Simulation summary

Formula	Space group	Theory	Result
Hf2SeTe3	P-3m1	rev-vdW-DF2	C44 12.23 GPa; ν_VRH 0.196
tetragonal Co₄RhTi₅	#123	SevenNet-l3i5 (machine-learned potential)	C44 39.22 GPa; ν_VRH 0.409; polycrystalline longitudinal sound velocity 5.519 km s⁻¹; S-wave velocity of the polycrystalline material 2.162 km s⁻¹; Debye temperature ΘD from the average sound velocity 306.0 K
BaPd2Au4	I4/mmm	PET-MAD-S 1.6 (machine-learned potential)	C44 21.18 GPa; ν_VRH 0.383; polycrystalline longitudinal sound velocity 3.151 km s⁻¹; S-wave velocity of the polycrystalline material 1.371 km s⁻¹; Debye temperature ΘD from the average sound velocity 170.0 K
CaAgF4	I41/a	GGA-PBEsol	C44 17.79 GPa; ν_VRH 0.348; polycrystalline longitudinal sound velocity 4.609 km s⁻¹; S-wave velocity of the polycrystalline material 2.223 km s⁻¹; Debye temperature ΘD from the average sound velocity 311.1 K
Sc2AsSb	P4/mmm	PET-OMat-S (machine-learned potential)	C44 26.67 GPa; ν_VRH 0.268; polycrystalline longitudinal sound velocity 4.942 km s⁻¹; S-wave velocity of the polycrystalline material 2.782 km s⁻¹; Debye temperature ΘD from the average sound velocity 323.1 K
TiNbAl	P63/mmc	MACE-MPA-0 (machine-learned potential)	C44 60.95 GPa; ν_VRH 0.304; polycrystalline longitudinal sound velocity 6.887 km s⁻¹; S-wave velocity of the polycrystalline material 3.656 km s⁻¹; Debye temperature ΘD from the average sound velocity 474.9 K
tetragonal AlGa₂AgLa	#119	SevenNet-0 (machine-learned potential)	C44 16.73 GPa; ν_VRH 0.395; polycrystalline longitudinal sound velocity 3.771 km s⁻¹; S-wave velocity of the polycrystalline material 1.572 km s⁻¹; Debye temperature ΘD from the average sound velocity 192.1 K
tetragonal Ga₂Ni₄Sr	#140	MACE-MPA-0 (machine-learned potential)	C44 26.66 GPa; ν_VRH 0.340; polycrystalline longitudinal sound velocity 4.448 km s⁻¹; S-wave velocity of the polycrystalline material 2.191 km s⁻¹; Debye temperature ΘD from the average sound velocity 294.3 K
tetragonal Al₃Fe₂Ru	#123	SevenNet-l3i5 (machine-learned potential)	C44 104.8 GPa; ν_VRH 0.286; polycrystalline longitudinal sound velocity 6.832 km s⁻¹; S-wave velocity of the polycrystalline material 3.739 km s⁻¹; Debye temperature ΘD from the average sound velocity 538.3 K
trigonal ordered In₀.₅Al₀.₅Sb	#156	MACE-MPA-0 (machine-learned potential)	C44 18.25 GPa; ν_VRH 0.300; polycrystalline longitudinal sound velocity 3.836 km s⁻¹; S-wave velocity of the polycrystalline material 2.049 km s⁻¹; Debye temperature ΘD from the average sound velocity 212.6 K
HfCoPt2	I4/mmm	PET-OMat-S (machine-learned potential)	C44 103.7 GPa; ν_VRH 0.320; polycrystalline longitudinal sound velocity 4.303 km s⁻¹; S-wave velocity of the polycrystalline material 2.215 km s⁻¹; Debye temperature ΘD from the average sound velocity 296.4 K
tetragonal Ir₄Cr	#87	MACE-MPA-0 (machine-learned potential)	C44 238.7 GPa; ν_VRH 0.261; polycrystalline longitudinal sound velocity 5.735 km s⁻¹; S-wave velocity of the polycrystalline material 3.263 km s⁻¹; Debye temperature ΘD from the average sound velocity 447.3 K
tetragonal CrWNb₂C₂	#99	PET-OMat-S (machine-learned potential)	C44 124.0 GPa; ν_VRH 0.265; polycrystalline longitudinal sound velocity 6.774 km s⁻¹; S-wave velocity of the polycrystalline material 3.833 km s⁻¹; Debye temperature ΘD from the average sound velocity 547.0 K
Pt4Cu	I4/m	EAM (force field)	C44 97.83 GPa; ν_VRH 0.376; polycrystalline longitudinal sound velocity 4.327 km s⁻¹; S-wave velocity of the polycrystalline material 1.929 km s⁻¹; Debye temperature ΘD from the average sound velocity 267.9 K
half-Heusler RhHfAs	-	GGA-PBEsol	C44 73.34 GPa; ν_VRH 0.339; polycrystalline longitudinal sound velocity 4.766 km s⁻¹; S-wave velocity of the polycrystalline material 2.354 km s⁻¹; Debye temperature ΘD from the average sound velocity 299.6 K
RuAgCu2	P3m1	PET-OMat-S (machine-learned potential)	C44 39.75 GPa; ν_VRH 0.347; polycrystalline longitudinal sound velocity 4.747 km s⁻¹; S-wave velocity of the polycrystalline material 2.298 km s⁻¹; Debye temperature ΘD from the average sound velocity 319.7 K
tetragonal AlPd₂Ti₂Sb	#122	MACE-MPA-0 (machine-learned potential)	C44 41.29 GPa; ν_VRH 0.344; polycrystalline longitudinal sound velocity 4.778 km s⁻¹; S-wave velocity of the polycrystalline material 2.332 km s⁻¹; Debye temperature ΘD from the average sound velocity 293.1 K
trigonal MgCaTe₂O₈	#164	GGA-PBEsol	C44 4.39 GPa; maximum zone-centre vibrational frequency of the computational cell 849.3 cm⁻¹; ν_VRH 0.424; polycrystalline longitudinal sound velocity 4.580 km s⁻¹; S-wave velocity of the polycrystalline material 1.667 km s⁻¹; Debye temperature ΘD from the average sound velocity 226.8 K
tetragonal Rh₂FeGe	#139	MACE-MPA-0 (machine-learned potential)	C44 85.81 GPa; ν_VRH 0.348; polycrystalline longitudinal sound velocity 5.442 km s⁻¹; S-wave velocity of the polycrystalline material 2.629 km s⁻¹; Debye temperature ΘD from the average sound velocity 366.9 K
tetragonal AlMo	#129	SevenNet-l3i5 (machine-learned potential)	C44 59.95 GPa; ν_VRH 0.363; polycrystalline longitudinal sound velocity 5.814 km s⁻¹; S-wave velocity of the polycrystalline material 2.695 km s⁻¹; Debye temperature ΘD from the average sound velocity 362.9 K
trigonal FeMgRb₂H₆	#164	r²SCAN	C44 7.25 GPa; ν_VRH 0.243; polycrystalline longitudinal sound velocity 3.861 km s⁻¹; S-wave velocity of the polycrystalline material 2.251 km s⁻¹; Debye temperature ΘD from the average sound velocity 302.1 K
tetragonal Pd₂PtHf	#139	PET-OMat-S (machine-learned potential)	C44 96.20 GPa; ν_VRH 0.317; polycrystalline longitudinal sound velocity 4.399 km s⁻¹; S-wave velocity of the polycrystalline material 2.278 km s⁻¹; Debye temperature ΘD from the average sound velocity 299.4 K
tetragonal ZnRh₅Mo₄	#123	PET-MAD-S 1.6 (machine-learned potential)	C44 135.4 GPa; ν_VRH 0.297; polycrystalline longitudinal sound velocity 5.651 km s⁻¹; S-wave velocity of the polycrystalline material 3.034 km s⁻¹; Debye temperature ΘD from the average sound velocity 415.6 K
tetragonal Al₂NiTa	#123	SevenNet-l3i5 (machine-learned potential)	C44 53.56 GPa; ν_VRH 0.383; polycrystalline longitudinal sound velocity 4.733 km s⁻¹; S-wave velocity of the polycrystalline material 2.061 km s⁻¹; Debye temperature ΘD from the average sound velocity 282.7 K